{"compound": "4H-SiC", "system": "P–N complex (P_Si–N_i), 4H polytype, charge 0, Cs symmetry, atom: the defect's N, with 1 C, 1 P and 1 Si as neighbours", "method": "DFT (r2SCAN)", "highest single-atom vibrational wavenumber with all other atoms frozen [cm⁻¹]": 1192, "Einstein wavenumber along the intermediate principal axis (all other atoms fixed) [cm⁻¹]": 706, "lowest principal Einstein frequency of the atom with the rest of the lattice held fixed [cm⁻¹]": 289}
{"compound": "polar orthorhombic HfO2", "space_group": "Pca2_1", "system": "F–H complex (F_O–H_i), charge 0, at a 3-fold site of O, C1 symmetry, atom: the defect's F, with 1 H, 4 Hf and 5 O as neighbours", "method": "DFT (r2SCAN)", "highest single-atom vibrational wavenumber with all other atoms frozen [cm⁻¹]": 467, "Einstein wavenumber along the intermediate principal axis (all other atoms fixed) [cm⁻¹]": 321, "lowest principal Einstein frequency of the atom with the rest of the lattice held fixed [cm⁻¹]": 286}
{"compound": "c-Si", "system": "S–Cl complex (S_Si–Cl_i), charge +1, Cs symmetry, atom: the defect's S, with 3 Si and 1 Cl as neighbours", "method": "DFT (r2SCAN)", "highest single-atom vibrational wavenumber with all other atoms frozen [cm⁻¹]": 308, "Einstein wavenumber along the intermediate principal axis (all other atoms fixed) [cm⁻¹]": 260, "lowest principal Einstein frequency of the atom with the rest of the lattice held fixed [cm⁻¹]": 255}